DFT results

TASK predicts that the (001) surface of Sc3GeS2 in Immm (22.3 Å film) has a N(E) within ~0.2 eV of EF of 0.285 states/eV per atom.
hybrid DFT (HSE06) gives the (110) surface of TiNbVIr in F-43m (10.9 Å film) a N(E) within ~0.2 eV of EF of 0.616 states/eV per atom.
hybrid DFT (HSE06) gives the La4RhPd(101) surface in P4/mcc (4.7 Å thin film) a N(E) within ~0.2 eV of EF of 0.779 states/eV per atom.
HSEsol predicts that a film, in (10-10) orientation, of Y2RhGa3 (~14 Å thick, indexed on the ordered crystal's axes, outermost Ga replaced by Al) has a N(E) within ~0.2 eV of EF of 0.348 states/eV per atom.